First-principles data

When an O atom (bonded to 3 In; 3.08 Å from the defect) at interstitial H (charge +1; as a hydroxyl; nearest metals Ga at 2.5 Å, In at 2.8 Å, In at 2.9 Å, In at 3.0 Å and In at 3.0 Å) in low-density amorphous InGaZnO$_4$ (4.75 g/cm³) is calculated with r2SCAN meta-GGA (remark: such values missed their lab check; a learned potential made the glass; includes a lasting rearrangement of the glass; the sign means little, as η is near 1), the quadrupole coupling C_Q of ¹⁷O is 4.18 MHz and the field-gradient asymmetry η is 0.92.